When HfGeTe [P4/nmm] is calculated with r2SCAN+rVV10, the elastic constant (C11) is 184 GPa, the elastic constant (C12) is 45.8 GPa, the elastic constant (C13) is 25.4 GPa, the elastic constant (C33) is 35.8 GPa, the elastic constant (C44) is 32.1 GPa and the elastic constant (C66) is 81.1 GPa.
When BaMgS2 [Cmcm] is calculated with r2SCAN+rVV10 (remark: elastically unstable), the elastic constant (C11) is 107 GPa, the elastic constant (C12) is 45.9 GPa, the elastic constant (C13) is 25.0 GPa, the elastic constant (C22) is 95.8 GPa, the elastic constant (C23) is 27.6 GPa and the elastic constant (C33) is 75.8 GPa.